Simulation summary

crystal & system & method & remark & oxygen-17 quadrupolar coupling C_Q [MHz] \\
\hline
amorphous InGaZnO4 (cooled at 270 K/ps) & O atom (bonded to 1 In and 2 Ga at 1.93 to 2.08 Å), defect-free, quenched sample 3 & HSE06 on r²SCAN geometries & such values missed their lab check; a learned potential made the glass; the sign means little, as η is near 1 & -4.30 \\